DFT results

With r²SCAN, we obtain for TlCdZrF7 (No. 63) a mean atomic volume of 16.1 A^3/atom.
With r²SCAN, we obtain for Th3NbSn3Sb2 (No. 193) a mean atomic volume of 26.8 A^3/atom.
With r2SCAN+rVV10, we obtain for CsK4Cl5 (Pmmn) a density of 2.39 g/cm³, a decomposition energy (negative if stable) of 20 meV per atom and an energy of cohesion of 3.38 eV/atom.
With r2SCAN+U, we obtain for CoFe2HfO6 (No. 146) a total magnetic moment per atom of 0.70 μB per atom.
With r²SCAN, we obtain for double perovskite La2ZnIrO6 a formation energy of -2.48 eV/atom.
Calculations on (C2H8N)2(Br2)Br2 (No. 53) with r2SCAN+D4 yield a mean atomic volume of 12.0 A^3/atom.
With r²SCAN, we obtain for Cs2AgGaF6 (R-3m) a computed bandgap energy of 3.52 eV.
With PBE0, we obtain for RbMn2TcN4 (I-42m) a computed smallest valence-to-conduction band separation at the same k-point of 2.34 eV and a density of 4.99 g/cm³.
With r²SCAN, we obtain for Sr3La2Ge3 (P63/mcm) a density of 4.80 g/cm³, a decomposition energy (negative if stable) of 75 meV per atom, an energy of cohesion of 3.83 eV/atom and a Fermi-level density of states of 0.11 per eV per atom.
With r²SCAN, we obtain for CoGeAs (No. 31) a formation energy of -0.10 eV/atom.
Calculations on LiBa2Mg3 (No. 194) with r²SCAN yield a formation energy of -0.06 eV/atom.
With r²SCAN, we obtain for CuBS3 (No. 9) a density of 3.44 g/cm³, a decomposition energy (negative if stable) of 146 meV per atom and an energy of cohesion of 4.04 eV/atom.
Calculations on Eu3Cu2P3 (No. 166) with r²SCAN yield a total magnetic moment per atom of 2.51 μB per atom.
Calculations on ordered CuI0.5Cl0.5 (No. 115) with HSE06 yield a computed bandgap energy of 2.33 eV.
Calculations on PdBi2 (Pnnm) (compare: structure) with PBE against the same structure yield an E_PBE − E_PBE(lower structure in the trial's report) of 59 meV per atom.
Calculations on Fr3Ni2Cl7 (No. 65) with r2SCAN+U yield a computed bandgap energy of 3.01 eV.